According to r²SCAN+rVV10, Sr2ZnAl(0001) in R3m, no. 160 (outermost layer Sr, subsurface ZnAl) has a WF of 2.6 eV.

At the r²SCAN+rVV10 with HSE06 band edges level, I on Te's site in BaTe3 in P-421m (site 4e at 0.2 0.7 0.5) (remark: further charges may be stable) shows an unpaired electron number in the q = +1 state of 0.00 and an unpaired electron number in the q = 0 state of 1.

At the r²SCAN with HSE06 band edges level, a Mg monovacancy (VMg) in Mg5CdO6 in C2/m, no. 12 (site 4h at 0 0.17 0.5) (remark: further charges may be stable) shows a ZPL energy for electron capture by the -1 charge state of 3.34 eV, a Franck–Condon relaxation energy on electron trapping by the -1 charge state of 1.03 eV, an average phonon energy for electron capture in charge state -1 of 61 meV, a lower bound on the Huang–Rhys factor S for electron capture in charge state -1 of 16.8, a classical energy barrier to non-radiative electron capture by the defect in charge state -1 of 1.30 eV and an emission peak energy for radiative electron capture in charge state -1 of 2.31 eV.

At the r2SCAN level, CsK2(10-11) in P63/mmc, no. 194 (outermost layer a half-occupied layer of K, subsurface 2 K) shows a WF of 2.2 eV.

At the r2SCAN level, LiSrP3O9(001) in P-1, no. 2 (outermost layer O, subsurface P, O, O and 2 O, from the bulk band edges) shows an electron affinity χ of 3.5 eV.

At the HSE06 level, the Se-Ge pair (SeSi–GeSi) in c-Si shows an association energy for Fermi energy at the valence band edge (positive means attraction) of 0.09 eV, an association energy for Fermi energy at mid-gap (positive means attraction) of 0.06 eV, an association energy for Fermi energy at the conduction band edge (positive means attraction) of 0.05 eV and an association energy for neutral defects (positive means attraction) of 0.05 eV.

At the DD-RSH-CAM level, an In substitutional on Cd (InCd) in wurtz-stannite AgCd2GaS4 (remark: further charges may be stable) shows a transition level ε(+/0) measured from the VBM of 2.79 eV and a transition level ε(+/0) measured down from the CBM of 0.03 eV.

According to HSE06, the vacancy-Mg pair (VAl–MgAl) in theta-Al2O3 (remark: Mg_Al–v_Al(+2) can rearrange into a lower defect; the host may rearrange around Mg_Al–v_Al(+2); the host may rearrange around Mg_Al–v_Al(+1); Mg_Al–v_Al can rearrange into a lower defect) has a transition level ε(2+/+) measured from the VBM of 0.25 eV and a transition level ε(2+/+) measured down from the CBM of 6.32 eV.